First-principles data

[HSE06 on r2SCAN geometries] glassy InGaZnO4, Ga atom (bonded to 4 O and 1 H; to 4 O without the defect; 1.87 Å from the defect) at interstitial H (charge -1; as H on metal; nearest metals Ga at 1.9 Å, In at 1.9 Å, Ga at 3.2 Å, Ga at 3.2 Å and Ga at 3.4 Å) (remark: such values missed their lab check; a learned potential made the glass; usually not the lowest form at this charge; includes a lasting rearrangement of the glass): ⁷¹Ga QCC (C_Q) = -14.5 MHz